Calculated properties

## Al at the Σ5 (310)[001] symmetric tilt grain boundary in fcc Cu, substituting for Cu, 4.95 solute atoms per nm²
r2SCAN results
shortest Al-Cu distance: 2.58 Å
Bader charge of the Al solute: 1.44 e
expansion normal to the boundary, relative to the clean one: 0.16 Å